{"formula": "corundum (Al2O3)", "case": "Ga_Al–Ga_Al, charge -1, spin 1/2, about C1 symmetry", "xc": "r2SCAN on HSE06 geometries", "remark": "this charge is never the stable one", "net spin on all the Al atoms [electrons]": 0.04, "net spin on all the Ga atoms [electrons]": 0.43, "net spin on all the O atoms [electrons]": 0.53}